Calculated properties

crystal & case & functional & remark & QCC C_Q for Zn-67 [MHz] \\
\hline
a-InGaZnO4 & Zn atom (bonded to 4 O; 3.98 Å from the defect) at an O vacancy holding two H (charge 0; as two H on metals; the missing O was bonded to 2 Ga and 1 Zn; nearest metals Ga at 1.7 Å, Ga at 1.9 Å, Zn at 2.0 Å, Zn at 3.8 Å and In at 3.9 Å) & LAK on r2SCAN geometries & such values missed their lab check; a learned potential made the glass & -12.1 \\